First-principles data

formula  space group  system  theory  defect formation energy at mid-gap [eV]
CaAgP  No. 189  missing Ca atom, at the chemical potential limit most favorable to the defect  r2SCAN with HSE06 band edges  1.06